Simulation summary

V_O near the interfaces of a HfO2/SiO2 bilayer on Si(001), interface 3, second contact of SiO2 with HfO2, 1.7 Å into a-SiO2, site coordinated by 2 Si by HISS (remark: one site in one model; shallow levels aren't counted) -> stable charge with the Fermi level at the VBM of Si 2 e, stable charge with the Fermi level at the CBM of Si 0.00 e